ErSc3O6 (space group Ibca) / DFT (r2SCAN) / electronic permittivity 4.13 / lowest optical vibration at Γ 107 cm⁻¹ / highest vibration at Γ, with the longitudinal shift 700 cm⁻¹ / mean frequency of the polar vibrations 317 cm⁻¹